DFT results

The (110) face of orthorhombic Ca2 O5 Rh1 (Pna21, no. 33) was studied in DFT (r2SCAN), where its E_surf equals 0.75 J m⁻². The (110) face of cubic silica (SiO2) (I-43m, no. 217) was studied in r2SCAN+rVV10, where its E_surf equals 1.59 J m⁻². When SiO2 (phase not stated) is measured, the mean surface energy is 0.287 J/m² (surface free energy in vacuo). The (001) surface of InAl4N5 (P21) was studied in DFT (r2SCAN), where its E_surf equals 2.17 J m⁻². The (010) surface of Cs2CuNbS4 (Imm2) was studied in DFT (r2SCAN), where its E_surf equals 0.17 J m⁻². Within r2SCAN+rVV10, the (001) face of tetragonal Bi2 Ge1 Mg1 (I-42d, no. 122) is found to have an E_surf of 0.51 J m⁻². Within DFT (r2SCAN), the (210) face of orthorhombic Fe4 Ge1 Mo4 Si3 (Pmn21, no. 31) is found to have an E_surf of 2.29 J m⁻². Within DFT (r2SCAN), the (10-17) surface of Y2ScO3N (R3m) is found to have an E_surf of 1.24 J m⁻². Within DFT (r2SCAN), the (210) face of cubic triiron aluminide (Fe3Al) (Pm-3n, no. 223) is found to have an E_surf of 2.15 J m⁻².